DFT results

| Crystal | System | Method | Remark | Result |
|---|---|---|---|---|
| bare (110) face of molybdenum | bis(diethylamino)silane adsorbed on a full inhibitor layer of butanethiol (bound by BuSH → C4H9S* + ½ H2; 5.9 per nm²), less one molecule per cell,, 1.54 nm² supercell, gas pressure 10 Pa | transition-state theory on rev-vdW-DF2//r2SCAN+rVV10 | not checked against measurements; with estimated vibrations | log10 of the equilibrium fractional coverage by the intact molecule, ignoring reactions (250 °C) -10.9 |
| AlCl2 surface species on a RuAl(100) slab with aluminum termination | - | r2SCAN+rVV10//rev-vdW-DF2 | the same calculation in rev-vdW-DF2 missed its lab check | formation energy (against Al(s), HCl(g) and H2(g)) -3.20 eV |